Measurements on unstrained B2Hf (AlB2 type, P6/mmm) find a density of 11.2 g/cm³ (X-ray density). Measurements on unstrained B2Hf (ZrB2 type, hexagonal, P6/mmm) find a = 3.141, c = 3.47 Å (X-ray diffraction). According to r2SCAN, AlB2-type B2Hf (uniaxial strain ε = +1% along [1-100]) has a lattice constant a of 3.156 Å, a lattice constant c of 3.470 Å, a density of 11.16 g/cm³, a mean distance to the nearest neighbour of 2.045 Å, a shortest distance from B to its first shell of neighbours of 1.812 Å and a longest distance from B to its first shell of neighbours of 1.829 Å.

According to r2SCAN, Ta3Cu5 (P4/mmm) has a lattice constant a of 2.767 Å, a lattice constant c of 14.63 Å, a density of 12.75 g/cm³, a mean distance to the nearest neighbour of 2.618 Å, a shortest distance from Ta to its first shell of neighbours of 2.742 Å and a longest distance from Ta to its first shell of neighbours of 2.767 Å.

In experiments on AuAl2 (Fm-3m), a = 6 Å (face-centred cubic) and the density is 7.5 g/cm³ (C1). At the r2SCAN level, purple plague (AuAl2) (Fm-3m) shows a lattice constant a of 6.005 Å, a density of 7.697 g/cm³, a mean distance to the nearest neighbour of 2.600 Å, a shortest distance from Au to its first shell of neighbours of 2.600 Å and a longest distance from Au to its first shell of neighbours of 2.600 Å.

According to r2SCAN, Zr2Co2Ni (Immm) (+0.8% biaxial strain in the (001) plane) has a lattice constant a of 3.986 Å, a lattice constant b of 5.073 Å, a lattice constant c of 7.415 Å, a density of 7.952 g/cm³, a mean distance to the nearest neighbour of 2.422 Å and a shortest distance from Co to its first shell of neighbours of 2.268 Å.

At the HSE06 level, Cd6S2SeTe3 (P3m1, No. 156) shows a lattice constant a of 4.429 Å, a lattice constant c of 21.78 Å, a density of 5.386 g/cm³, a mean distance to the nearest neighbour of 2.654 Å, a shortest distance from Se to its first shell of neighbours of 2.658 Å and a longest distance from Se to its first shell of neighbours of 2.689 Å.

According to PBEsol, Al3Co2Ni3 (Amm2, No. 38) (at a pressure of 7.5 GPa) has a lattice constant a of 3.689 Å, a lattice constant b of 7.297 Å, a lattice constant c of 6.433 Å, a density of 7.190 g/cm³, a mean distance to the nearest neighbour of 2.388 Å and a shortest distance from Ni to its first shell of neighbours of 2.351 Å.

At the PBEsol level, SSn5Te4 (R3m, No. 160) (+3% equibiaxial strain in (11-20)) shows a lattice constant a of 4.457 Å, a lattice constant c of 54.75 Å, a density of 6.157 g/cm³, a mean distance to the nearest neighbour of 2.976 Å, a shortest distance from Sn to its first shell of neighbours of 2.753 Å and a longest distance from Sn to its first shell of neighbours of 3.443 Å.

According to PBEsol, Fe4Ge (I4/m, No. 87) (parallel magnetic moments) has a lattice constant a of 6.186 Å, a lattice constant c of 2.957 Å, a density of 8.687 g/cm³ and a mean distance to the nearest neighbour of 2.437 Å.